r2SCAN+rVV10 run on orthorhombic Sb2Se3 (Pnma), interstitial C finished: distance from the C atom to its nearest neighbour, Se (charge +4) = 1.79 Å, distance from the C atom to its nearest neighbour, Se (charge +2) = 1.98 Å, distance from the C atom to its nearest neighbour, Se (charge -2) = 1.92 Å